First-principles data

PBEsol run on Mg3ZnGe2Si2O12 (P1) finished: hole mass (harmonic mean over directions) = 2.389 m_e
HSE06 run on Cs4RbCuSb2 (R-3m, rhombohedral), +2% uniaxial strain along [1-100], other dimensions held (remark: doubtful) finished: hole mass (harmonic mean over directions) = 0.960 m_e
r²SCAN run on GaAl5SbAs5 (Pmm2, orthorhombic), +4.5% shear strain between [100] and [010] finished: hole mass (harmonic mean over directions) = 0.264 m_e, energy relative to the unstrained cell = 4.543 meV/atom, shear stress = 1.358 GPa
SCAN+rVV10 run on SrMgPF (P4/nmm, tetragonal) (remark: doubtful) finished: hole mass (harmonic mean over directions) = 0.655 m_e